We ran r2SCAN+rVV10 on one Sn atom on free-standing monolayer h-BN with a four-atom hole (one N and its three neighbours) whose 6 rim atoms are replaced by O (remark: this method missed its lab check) and found that its binding energy (at its deepest site, against the free atom, positive if bound) is 0.57 eV, its energy relative to the free atom (at the transition state for passing through) is 0.70 eV, its energy relative to bulk Sn (at its deepest site) is 2.82 eV, its energy relative to bulk Sn (at the transition state for passing through) is 4.09 eV, its energy relative to an adatom on the pristine sheet (at its deepest site) is -0.01 eV and its energy relative to an adatom on the pristine sheet (at the transition state for passing through) is 1.25 eV.
When dissolved Ti in NiSi in Pnma (rich limits set by the pure elements or spontaneous vacancies, ignoring other compounds) is calculated with PBEsol on r2SCAN geometries (remark: the same calculation in r2SCAN missed its lab check; this route is in doubt), the equilibrium activation energy of diffusion by Ni vacancies, from its most stable site (Ni-rich) is 5.87 eV and the equilibrium activation energy of diffusion by Ni vacancies, from its most stable site (Si-rich) is 2.83 eV.
We ran r2SCAN+rVV10 on a C atom (in C4H9AlO; bonded to H, O and 2 C) of the adsorbed product of the step O-AlMe(OiPr)* + H → O-Al(OiPr)(CH2)* + H2 (earlier: AlMe2(OiPr) monomer binds at O-H and loses Me as CH4) on α-cristobalite SiO2(101) with 4.9 single silanols per nm² (coverage 0.61 per nm²) (remark: the product may have lower forms) and found that its bond length C-H is 1.10 Å, its bond length C-O is 1.43 Å, its bond length C-C is 1.52 Å and its height above the adsorbate-free surface's top heavy atom is 2.2 Å.
We ran r2SCAN + a Boltzmann size-effect model on Pd5Sr in P6/mmm (monocrystalline with (10-11) top facet, current flow along [-12-10], zero surface specularity) (remark: not checked against measurements; its bulk resistivity comes from a calculation that missed its lab check) and found that its thin-film resistivity at 295 K (5 nm thick) is 36.0 μΩ cm, its thin-film resistivity at 295 K (10 nm thick) is 28.9 μΩ cm and its thin-film resistivity at 295 K (20 nm thick) is 25.2 μΩ cm.
When the aqueous conversion of [TaO(C2HO4)(C2O4)(H2O)2] (pentagonal bipyramidal, singlet, ligand bound by 4 carboxyl O, protonated at carboxyl O) to [Ta(C2O4)2(OH)(H2O)] (octahedral, singlet, ligand bound by 4 carboxyl O) (balanced by liquid water; ligand, in any protonation state: oxalate) is calculated with LC-ωPBE-D3(BJ)/SMD//B3LYP-D4 with no outer waters (remark: not checked against measurements), the standard Gibbs energy change at 25 °C is -3.5 kJ/mol.
When a freestanding nanowire (growth direction [10-10], diameter 0.83 nm) of tungsten carbide in P-6m2 (26 atoms/cell, cell formula W13C13, 300 K, I ∥ wire axis, site-projected within atomic spheres) is calculated with r2SCAN (remark: magnetic here, unlike the bulk, perhaps spuriously; another spin state competes; the k-mesh may miscount a channel), the share of the ballistic conductance (on the undercoordinated atoms) is 76.0 %.
When phosphorus at the (10-12)[1-210] symmetric tilt grain boundary in hcp ruthenium (1 solute atom per 0.69 nm²) is calculated with PBEsol (remark: only its sign in r2SCAN was checked against measurements), the Rice-Wang change in the work of separation per solute atom (negative if embrittling) (solute left where the cleavage finds it) is -0.06 eV.
When an O self-interstitial (O_i) in bixbyite indium oxide in Ia-3 (ground-state structure at each charge state q) is calculated with HSE06 (remark: the supercell may bias an open shell's anisotropy; not checked against measurements), the change in formation energy at a hydrostatic volume change of -1.5% (charge +1, Fermi level at the valence band top) is 159 meV, the change in formation energy at a hydrostatic volume change of +1.5% (charge +1, Fermi level at the valence band top) is -155 meV, the change in formation energy at -2% biaxial strain in the (001) plane in the most favourable orientation (charge +1, Fermi level at the valence band top) is 170 meV, the change in formation energy at +2% biaxial strain in the (001) plane in the most favourable orientation (charge +1, Fermi level at the valence band top) is -226 meV, the change in formation energy at -1% strain under uniaxial stress along [110] in the most favourable orientation (charge +1, Fermi level at the valence band top) is 14 meV and the change in formation energy at +1% strain under uniaxial stress along [110] in the most favourable orientation (charge +1, Fermi level at the valence band top) is -72 meV.